interstitial O near the interface of monoclinic HfO2(001) on amorphous SiO2, 5.4 Å into the amorphous SiO2 from interface 2, bonded to 2 Si at charge 0, bonded to 2 Si at charge -2 / TASK (remark: one site in one model; the defect moves or rebonds away from this site; not converged with the cell's size; the same calculation in HSE06 missed its lab check) / 0/-2 transition energy with respect to the valence-band top of monoclinic HfO2 1.27 eV